Computed values

the copper bismuth oxide CuBi3O6 (P2/m) was studied in GGA-PBEsol (remark: doubtful), where its electron effective mass equals 1.11 mₑ.

CsRbLi2SSe (Amm2) was studied in r²SCAN, where its electron effective mass equals 0.37 mₑ.

the rubidium cobalt fluoride Rb2CoF4 (I4/mmm) (uniaxial strain ∥ [110]: -2%) was studied in r²SCAN, where its N(E) within ~0.2 eV of EF equals 0.592 states/eV per atom, its near-EF spin polarization equals -100 %, its largest on-site spin moment equals 2.748 Bohr magnetons and its applied uniaxial stress (σ > 0 for tension) equals -1.543 GPa.

Within GGA-PBEsol, FeCo5Ga2 intermetallic (I4/mmm) is found to have a N(E) within ~0.2 eV of EF of 0.932 states/eV per atom, a near-EF spin polarization of -57.91 % and a largest on-site spin moment of 2.677 Bohr magnetons.

Within LDA, rutile SnO2 (remark: doubtful) is found to have a mean clamped-ion dielectric constant of 4.692 and a direction-averaged n(0) of 2.166. In experiments on it, the electronic permittivity is 4.1 (approximate value) and the refractive index is 2.006 (rutile).

HgMg4S5 (I-4) was studied in PBE0, where its calculated lowest direct bandgap equals 4.102 eV and its median optical transition energy equals 8.427 eV.

NbSn4S8Se2 (P3m1) (strained +4.5% in shear between [11-20] and [0001]) was studied in HSE, where its N(E) within ~0.4 eV of EF equals 0.113 states/eV per atom.

Within PET-OMat-S (machine-learned potential), the calcium ruthenium lead oxide CaRuPb2O6 (R-3) (uniaxial strain ∥ [1-100]: +3%) is found to have a volume per atom of 14 Å³ per atom.

the yttrium iridium oxide Y6IrO12 (R-3) was studied in GGA-PBEsol, where its hole effective mass (harmonic mean over directions) equals 2.804 mₑ and its largest on-site spin moment equals 1.546 Bohr magnetons.

Within DD-RSH-CAM, C38H22 (P2_1/c) is found to have a calculated lowest direct bandgap of 2.794 eV.

Within GGA-PBEsol, LaCoIr intermetallic (Imma) is found to have a N(E) within ~0.2 eV of EF of 1.076 states/eV per atom.

Within r²SCAN, Ba5TaSb3O15 (P3m1) is found to have a formation energy from the elements of -2.6 eV atom⁻¹.

AuZnAs (P-43m) was studied in HSE, where its calculated electronic band gap equals 0.0 eV.

SnGeSi6 (I-4) (+1.2% biaxial strain parallel to (100)) was studied in r2SCAN-L, where its electron effective mass equals 0.28 mₑ.

YAuOS (Cmme) (+2% biaxial strain in the (001) plane) was studied in PET-OMat-S+D3(BJ) (machine-learned potential), where its E_strained − E_unstrained equals 7.005 meV atom⁻¹ and its mean in-plane stress σ∥ (positive = tensile) equals 3.060 GPa.

Within RPA@r2SCAN, Ni3CoInBi intermetallic (P-6m2) is found to have a formation energy from the elements of 0.1 eV atom⁻¹.